[transition-state theory on RPBE//r²SCAN+rVV10] H-terminated Si(001)-(2×1) with rebonded SB steps, reaction BCl3(g) + H* → BCl2* + HCl(g) (exchange with a surface group; the two bonds swap partners) at a surface Si atom that is rebonded to a step, surface cell area 4.73 nm² (remark: not checked against measurements): decadic logarithm of the rate per available site in 1/s, from the gas phase over the barrier, at 1 Torr and 400 °C = -11.5, decadic logarithm of the rate per available site in 1/s, from the gas phase over the barrier, at 1 Torr and 600 °C = -8.3, decadic logarithm of the rate per available site in 1/s, from the gas phase over the barrier, at 1 Torr and 800 °C = -6.2, decadic logarithm of the rate per available site in 1/s, from the gas phase over the barrier, at 1 Torr and 1000 °C = -4.7